Ra3ZnTe4 (Pnma) by r²SCAN+rVV10 => D_calc 6.64 g/cm3, signed distance to the hull of all other phases (positive above) 78 meV per atom, energy of cohesion 3.64 eV/atom
Al4P6S18 (C2) by r²SCAN+rVV10 => D_calc 2.53 g/cm3, signed distance to the hull of all other phases (positive above) -15 meV per atom, energy of cohesion 3.89 eV/atom
Cu4TiPo4 (P-43m) by DFT-r2SCAN => D_calc 8.03 g/cm3, signed distance to the hull of all other phases (positive above) 132 meV per atom, energy of cohesion 3.27 eV/atom
Zr2HfN3 (I4/mmm) by r²SCAN+rVV10 => D_calc 9.42 g/cm3, signed distance to the hull of all other phases (positive above) 40 meV per atom, energy of cohesion 7.52 eV/atom, DOS at the Fermi level 0.30 per eV per atom
AuCs2 (R3m) by r²SCAN+rVV10 => D_calc 4.03 g/cm3, signed distance to the hull of all other phases (positive above) 80 meV per atom, energy of cohesion 1.93 eV/atom, DOS at the Fermi level 0.67 per eV per atom
GdK2Br5 (Pnma) by DFT-r2SCAN => D_calc 4.15 g/cm3, signed distance to the hull of all other phases (positive above) -37 meV per atom, energy of cohesion 3.65 eV/atom
GaNi12B5 (Immm) by DFT-r2SCAN => D_calc 8.33 g/cm3, signed distance to the hull of all other phases (positive above) 39 meV per atom, energy of cohesion 5.25 eV/atom, DOS at the Fermi level 0.44 per eV per atom
ScCo2Si (Fm-3m) by DFT-r2SCAN => D_calc 6.34 g/cm3, signed distance to the hull of all other phases (positive above) 61 meV per atom, energy of cohesion 5.05 eV/atom, DOS at the Fermi level 0.22 per eV per atom